First-principles data

VSnS3Te in P3m1, neutral S interstitial (S_i), 24-atom cell, chemical potentials of the pure elements; LDA (remark: doubtful: it includes the strain energy of another functional's geometry); ΔEf 1.64 eV
Sc2MnNi2 in C2/m, neutral Mn vacancy defect (Vac_Mn), 30-atom cell, chemical potentials of the pure elements; BEEF-vdW (remark: doubtful: it includes the strain energy of another functional's geometry); ΔEf 1.27 eV
SrCu2Al3 in Cmcm, neutral Cu interstitial (Cu_i), 24-atom cell, chemical potentials of the pure elements; HSE06 (remark: doubtful: it includes the strain energy of another functional's geometry); ΔEf 1.65 eV
RhCo2Ni3Al6 in Amm2, neutral Co-on-Al antisite defect (Co_Al) (next to 6 Al, 4 Co, 2 Ni and 2 Rh), 24-atom cell, chemical potentials of the pure elements; BEEF-vdW (remark: doubtful: it includes the strain energy of another functional's geometry); ΔEf 1.79 eV
In2B2As3Sb in Cm, neutral In-on-Sb antisite defect (In_Sb), 48-atom cell, chemical potentials of the pure elements; r2SCAN+SOC (remark: doubtful: it includes the strain energy of another functional's geometry); ΔEf -0.53 eV
Fe14ZnGe in Cmmm, neutral Fe vacancy defect (Vac_Fe) (site 1 of 6), 32-atom cell, chemical potentials of the pure elements; PBEsol; ΔEf 2.25 eV
PtAu3 in C2/m, neutral Au vacancy defect (Vac_Au) (site 2 of 3), 32-atom host supercell, Pt-rich regime; HSE06 (remark: doubtful: it includes the strain energy of another functional's geometry); ΔEf 1.05 eV
Ni3Ag3Sn2 in Pmm2, neutral Sn vacancy (site 2 of 2), 32-atom cell, from the pure elements; PET-OMat-S (machine-learned potential); ΔEf 1.65 eV
Ca2ZnO3 in Immm, neutral O vacancy (site 1 of 2), 30-atom cell, from the pure elements; HSE06; ΔEf 5.65 eV
CaHf3N4 in P6_3/mmc, neutral Ca vacancy defect (Vac_Ca), 48-atom cell, chemical potentials of the pure elements; r2SCAN; ΔEf 1.83 eV
Au5Cu7 in C2/m, neutral O in an interstitial position (O_i), 36-atom host supercell, Au-rich regime; r2SCAN; ΔEf -0.31 eV
In3Se2S in P3m1, neutral Se-on-S antisite (site 2 of 2), 36-atom cell, from the pure elements; SCAN+rVV10 (remark: doubtful: it includes the strain energy of another functional's geometry); ΔEf 0.19 eV
Ca2Cu4Si3P in P4mm, neutral Cu-on-Si antisite (site 3 of 3), 40-atom cell, from the pure elements; r2SCAN; ΔEf 0.94 eV
La4AlSn3 in Pmm2, neutral La vacancy defect (Vac_La) (next to 7 Sn), 32-atom cell, chemical potentials of the pure elements; MACE-MPA-0 (machine-learned potential); ΔEf 2.50 eV
HfTi3C2 in P6_3/mmc, neutral N in an interstitial position (N_i), 48-atom cell, chemical potentials of the pure elements; r2SCAN+SOC (remark: doubtful: it includes the strain energy of another functional's geometry); ΔEf -3.97 eV
NbPdCu4 in F-43m, neutral Cu-on-Pd antisite defect (Cu_Pd), 24-atom cell, chemical potentials of the pure elements; HSE06 (remark: doubtful: it includes the strain energy of another functional's geometry); ΔEf 1.42 eV
Hf2Se3Te in Cm, neutral Hf vacancy defect (Vac_Hf) (next to 6 Se), 36-atom cell, chemical potentials of the pure elements; r2SCAN+D3(BJ); ΔEf 6.93 eV
VSnS4 in P2/c, neutral S-on-Sn antisite defect (S_Sn), 24-atom cell, chemical potentials of the pure elements; r2SCAN (remark: doubtful: it includes the strain energy of another functional's geometry); ΔEf 2.48 eV
In3Al2P3As2 in Imm2, neutral In-on-As antisite defect (In_As) (next to 4 In), 30-atom cell, chemical potentials of the pure elements; r2SCAN; ΔEf 2.51 eV
Fe5Sn in P-3m1, neutral Sn-on-Fe antisite (next to 12 Fe and 2 Sn), 36-atom cell, Sn-rich; HSE06 (remark: doubtful: it includes the strain energy of another functional's geometry); ΔEf 2.18 eV
Fr2NaAsBr6 in Fm-3m, neutral Fr vacancy defect (Vac_Fr), 40-atom cell, chemical potentials of the pure elements; r2SCAN; ΔEf 5.21 eV
ScAsSe in I4/mmm, neutral C interstitial, 30-atom cell, from the pure elements; HSE06 (remark: doubtful: it includes the strain energy of another functional's geometry); ΔEf 4.04 eV
In5AlAs6 in Pm, neutral As-on-In antisite defect (As_In) (site 3 of 5), 24-atom cell, chemical potentials of the pure elements; PBEsol; ΔEf 1.49 eV
Rh2Ga5 in P-1, neutral Ga vacancy defect (Vac_Ga) (12-fold site), 28-atom host supercell, Rh-rich regime; r2SCAN+SOC (remark: doubtful: it includes the strain energy of another functional's geometry); ΔEf 0.39 eV
MnNiCl6 in P-31m, neutral H interstitial, 24-atom cell, from the pure elements; r2SCAN+rVV10; ΔEf -0.41 eV
BeCdHg6Se8 in P-42m, neutral Se vacancy defect (Vac_Se) (next to 1 Cd and 3 Hg), 32-atom cell, chemical potentials of the pure elements; r2SCAN (remark: doubtful: it includes the strain energy of another functional's geometry); ΔEf 1.53 eV
Hf2TaS5Te in P3m1, neutral Hf interstitial (Hf_i), 36-atom cell, chemical potentials of the pure elements; r2SCAN (remark: doubtful: it includes the strain energy of another functional's geometry); ΔEf -1.52 eV
CsRbHgTe in F-43m, neutral Hg vacancy defect (Vac_Hg), 32-atom cell, chemical potentials of the pure elements; HSE06 (remark: doubtful: it includes the strain energy of another functional's geometry); ΔEf -0.07 eV
Y2Sc5GaN8 in C222, neutral Sc vacancy defect (Vac_Sc) (site 1 of 4), 32-atom cell, chemical potentials of the pure elements; HSE06 (remark: doubtful: it includes the strain energy of another functional's geometry); ΔEf 10.22 eV
InAlPAs in P1, neutral Al vacancy defect (Vac_Al) (next to 3 As and 1 P), 32-atom cell, chemical potentials of the pure elements; SevenNet-0 (machine-learned potential); ΔEf 2.65 eV
Mg2VIn3S8 in R-3m, neutral Mg interstitial, 28-atom cell, from the pure elements; r2SCAN; ΔEf -1.71 eV
Ta2Ir2AlSb in Fdd2, neutral Sb interstitial (Sb_i), 24-atom cell, chemical potentials of the pure elements; TPSS (remark: doubtful: it includes the strain energy of another functional's geometry); ΔEf 2.83 eV